r2SCAN+rVV10 gives Co2AlGa2 in P-3m1 a density of states N(E) averaged over approximately EF ± 0.2 eV of 0.764 states/eV per atom.

AM05 predicts that Zr3B2 in P4/mbm has a density of states N(E) averaged over approximately EF ± 0.2 eV of 1.044 states/eV per atom.

rev-vdW-DF2 gives MoSn2S2Se4 in P3m1 (at 6 GPa) a density of states N(E) averaged over approximately EF ± 0.2 eV of 0.201 states/eV per atom.

r2SCAN gives RhNiAgRu3 in Amm2 a density of states N(E) averaged over approximately EF ± 0.2 eV of 1.459 states/eV per atom.

r2SCAN+rVV10 predicts that ThSi2-type YSi2 in I41/amd has a density of states N(E) averaged over approximately EF ± 0.2 eV of 0.405 states/eV per atom.

r2SCAN+SOC predicts that Nb2TiWC4 in P3m1 has a density of states N(E) averaged over approximately EF ± 0.2 eV of 0.514 states/eV per atom.

r2SCAN gives NbPt3 in Pmmn (+0.5% biaxial strain in the (100) plane) a density of states N(E) averaged over approximately EF ± 0.2 eV of 0.560 states/eV per atom, a strain energy Es of 1.098 meV per atom and a mean biaxial stress (tension positive) of 2.271 GPa.

r2SCAN gives TaMoAsSb in Imm2 a density of states N(E) averaged over approximately EF ± 0.2 eV of 0.387 states/eV per atom and an average vF of 4.206 10⁵ m/s.

vdW-DF3-opt1 gives IrPt4Al5 in P4/mmm (on the lattice of IrCo4Al5) a density of states N(E) averaged over approximately EF ± 0.2 eV of 0.318 states/eV per atom.

HSEsol gives Nb2Ge in I4/mcm a density of states N(E) averaged over approximately EF ± 0.2 eV of 0.465 states/eV per atom.

MS-PBEl predicts that K4Au4SnGe in C2 has a density of states N(E) averaged over approximately EF ± 0.2 eV of 0.248 states/eV per atom.

r2SCAN gives Mo4Ru5Al in P4/mmm (+0.75% shear strain between [100] and [001]) a density of states N(E) averaged over approximately EF ± 0.2 eV of 0.922 states/eV per atom, a strain energy Es of 0.373 meV per atom and a shearing stress of 1.125 GPa.

r2SCAN predicts that VIr4Pd3 in I4/mmm has a density of states N(E) averaged over approximately EF ± 0.2 eV of 0.851 states/eV per atom, a Hill shear modulus of 137.4 GPa, an E_Hill of 354.3 GPa, a C11 of 431.5 GPa, a C12 of 216.9 GPa and a C13 of 205.0 GPa.

AM05 predicts that Ti6MoFe in I4/mmm has a density of states N(E) averaged over approximately EF ± 0.2 eV of 1.390 states/eV per atom.

r2SCAN predicts that Pt2Ru2GeSi3 in Pm (on the lattice of Pt2Ni2GeSi3) has a density of states N(E) averaged over approximately EF ± 0.2 eV of 0.546 states/eV per atom.

LDA predicts that LaIrSbO6 in P312 has a density of states N(E) averaged over approximately EF ± 0.2 eV of 0.694 states/eV per atom, a spin polarization ratio near the Fermi energy of -45.83 % and a largest atomic spin magnetic moment of 0.485 Bohr magnetons.

r2SCAN+SOC gives BaHfP2 in R-3m a density of states N(E) averaged over approximately EF ± 0.2 eV of 0.131 states/eV per atom.

rSCAN predicts that PdNi2Si2 in I4/mmm has a density of states N(E) averaged over approximately EF ± 0.2 eV of 0.586 states/eV per atom.

OFR2 predicts that MnFe2Ni in P4/mmm (+1.6% biaxial strain in the (001) plane, other dimensions held) (remark: doubtful) has a density of states N(E) averaged over approximately EF ± 0.2 eV of 0.880 states/eV per atom, an average vF of 3.438 10⁵ m/s, a spin polarization ratio near the Fermi energy of 12.75 % and a largest atomic spin magnetic moment of 2.234 Bohr magnetons.

HSE12 predicts that TiNi4Al5 in P4/mmm (+2% biaxial strain in the (001) plane, other dimensions held) has a density of states N(E) averaged over approximately EF ± 0.2 eV of 0.248 states/eV per atom.

HSE06 predicts that Ti5Pt4Al in P4/mmm has a density of states N(E) averaged over approximately EF ± 0.2 eV of 0.745 states/eV per atom.

BEEF-vdW predicts that VNb in Pmm2 has a density of states N(E) averaged over approximately EF ± 0.2 eV of 1.726 states/eV per atom.

PBEsol gives CsRbNiBr5 in Imm2 (on the lattice of CsRbNiCl5) a density of states N(E) averaged over approximately EF ± 0.2 eV of 0.134 states/eV per atom, a spin polarization ratio near the Fermi energy of 1.34 % and a largest atomic spin magnetic moment of 0.618 Bohr magnetons.

r2SCAN predicts that PtIrGeSi in Pm (-0.75% biaxial strain in the (010) plane) has a density of states N(E) averaged over approximately EF ± 0.2 eV of 0.135 states/eV per atom, a strain energy Es of 1.931 meV per atom and a mean biaxial stress (tension positive) of -2.655 GPa.